Within r2SCAN, orthorhombic Y₂SeS₂ (Immm, orthorhombic) is found to have a shear modulus G of 28 GPa and a Young's modulus E of 72 GPa.